Calculated properties

| compound | symmetry | functional | reflectivity (450 nm) [%] | reflectivity (550 nm) [%] | reflectivity (633 nm) [%] | reflectivity (650 nm) [%] |
|---|---|---|---|---|---|---|
| Y4ScS5 (yttrium scandium sulfide) | I4/mmm | r²SCAN | 39 | 73 | 83 | 85 |